A Ga atom (bonded to 4 O; 3.12 Å from the defect) at an O vacancy with one H 2.9 Å away (charge -1; as H on metal; the missing O was bonded to 3 Ga; the metals nearest to the vacant site are Ga at 1.5 Å, Ga at 1.6 Å, Ga at 2.1 Å, Ga at 3.1 Å and Ga at 3.5 Å) in a-GaZnO (Ga:Zn = 5:1) was studied in HSE06 on r²SCAN geometries (remark: such values missed their lab check; a learned potential made the glass; metals trap two of the electrons), where its ⁷¹Ga quadrupolar coupling constant C_Q equals -24.9 MHz.
Within HSE06 on r²SCAN geometries, a Ga atom (bonded to 5 O; 3.75 Å from the defect) at an O vacancy (charge 0; the missing O was bonded to 2 Ga and 1 Zn; nearest metals Zn at 1.3 Å, Ga at 1.5 Å, Ga at 2.9 Å, Ga at 3.2 Å and Ga at 3.3 Å) in amorphous InGaZnO_x (In/Ga/Zn molar ratio 1/4/1) (remark: such values missed their lab check; a learned potential made the glass) is found to have a ⁷¹Ga quadrupolar coupling constant C_Q of 11.5 MHz.
A Ga atom (bonded to 5 O; 2.77 Å from the defect) at interstitial H (charge +1; as a hydroxyl; nearest metals Ga at 2.5 Å, Ga at 2.6 Å, In at 2.8 Å, Ga at 2.8 Å and In at 2.9 Å) in a-InGaO (In:Ga = 1:5) was studied in DFT-r2SCAN (remark: such values missed their lab check; a learned potential made the glass), where its ⁷¹Ga quadrupolar coupling constant C_Q equals 14.0 MHz and its electric field gradient asymmetry parameter equals 0.61.
A Ga atom (bonded to 5 O; 3.56 Å from the defect) at an O vacancy (charge +2; the missing O was bonded to 3 Ga; nearest metals Ga at 1.7 Å, Ga at 2.1 Å, Ga at 2.8 Å, Ga at 3.1 Å and Ga at 3.6 Å) in amorphous Ga2O3 was studied in LAK on r²SCAN geometries (remark: such values missed their lab check; a learned potential made the glass; includes a lasting rearrangement of the glass), where its ⁷¹Ga quadrupolar coupling constant C_Q equals -21.5 MHz.
Within HSE06 on r²SCAN geometries, a Ga atom (bonded to 5 O; 3.36 Å from the defect) (the lower in coupling of 2 such) at an O vacancy holding one H (charge -1; as H on metal; the missing O was bonded to 2 In and 2 Ga; nearest metals In at 1.8 Å, Ga at 2.0 Å, In at 2.1 Å, Ga at 2.5 Å and Ga at 3.7 Å) in a-InGaO (In:Ga = 1:2) (remark: such values missed their lab check; a learned potential made the glass; metals trap two of the electrons, and in HSE06 such forms are almost never as stable as charge +1) is found to have a ⁷¹Ga quadrupolar coupling constant C_Q of -14.9 MHz.
Within DFT-r2SCAN, a Ga atom (bonded to 5 O; 3.88 Å from the defect) at an O vacancy (charge 0; the missing O was bonded to 1 In and 2 Zn; nearest metals Zn at 1.6 Å, In at 1.6 Å, Zn at 1.9 Å, Ga at 3.4 Å and Ga at 3.6 Å) in amorphous InGaZnO_x (In/Ga/Zn molar ratio 1/2/1) (remark: such values missed their lab check; a learned potential made the glass; the sign means little, as η is near 1) is found to have a ⁷¹Ga quadrupolar coupling constant C_Q of 8.8 MHz and an electric field gradient asymmetry parameter of 0.90.